Simulation summary

Q: What does PBE+U give for a (001)-oriented rutile titanium dioxide surface (#136) (4.4 Å film) (remark: doubtful: it includes the strain energy of another functional's geometry)?
A: The surface energy σ is 2.04 J m-2.
As measured, TiO2 (rutile, P42/mnm) has a mean surface energy of 2.2 J/m² (anhydrous surface).